HgSnSrO2I2 (space group Cm, no. 8) by MACE-MPA-0 (machine-learned potential) => volume per atom 27 A^3/atom
ordered Si0.5Ge0.5 (space group R-3m, no. 166) by MACE-MPA-0 (machine-learned potential) => volume per atom 22 A^3/atom
Sc5ZrC3 (space group Cm, no. 8) by HSE => volume per atom 17 A^3/atom
Ga5PBi3Sb (space group R3m, no. 160) by HSE12s => volume per atom 29 A^3/atom
CdSiAs2 (space group P-4m2) by vdW-DF2 => volume per atom 27 A^3/atom
Rb2LiBi (space group Cmcm) by HSE => volume per atom 42 A^3/atom
CuAgNiCo (space group Pmm2, no. 25) by PET-OMat-S (machine-learned potential) => volume per atom 13 A^3/atom
Sr2FeO2F2 (space group I4/mmm), -3.6% uniaxial strain along [110] by PET-OMat-S (machine-learned potential) => volume per atom 15 A^3/atom